PbCdSn2S4 (P2/m)
functional: PBEsol
computed bandgap energy: 0.00 eV

LuRhIn5 (P4/mmm)
functional: MACE-MPA-0 (machine-learned potential)
C44: 36.12 GPa
Poisson's ratio νH in the Hill approximation: 0.294
longitudinal sound velocity vl (polycrystalline): 3.633 km s⁻¹
polycrystalline shear wave velocity: 1.964 km s⁻¹
Debye temperature ΘD from the average sound velocity: 229.3 K

C9H8ClNO3 (P-1)
functional: TASK
hole effective mass mh* harmonically averaged over directions: 4.534 m0

Nb2MoIrO8 (Imm2)
functional: MS1
largest atomic spin magnetic moment: 0.786 μ_B

NaSrHfBiO6 (F-43m)
functional: r2SCAN
cell volume per atom: 13.9 A^3/atom

In2Hf3N4 (P-3m1)
functional: HSE06
cell volume per atom: 13.5 A^3/atom

Cr2FePt9 (P4/mmm)
functional: PBEsol
cell volume per atom: 14.4 A^3/atom

UMo6S8 (R-3), +3% biaxial strain in (10-10), no Poisson relaxation
functional: PET-OMat-S (machine-learned potential)
E_strain: 21.59 meV per atom
mean in-plane normal stress in the tension-positive convention: 5.705 GPa

cesium monouranate (I4/mmm), biaxially strained by +1.5% in the (001) plane
functional: r2SCAN+D3(BJ)
cell volume per atom: 20.8 A^3/atom

Lu2GeSe (R-3m)
functional: PBEsol
cell volume per atom: 22.4 A^3/atom

AuHg2AlSe4 (I-42m)
functional: r2SCAN
E_form: -0.40 eV/atom

Au3AlSbAs (P2_1/m)
functional: r2SCAN
density of electronic states g(E) within roughly 0.4 eV on either side of the Fermi level: 0.367 states/eV per atom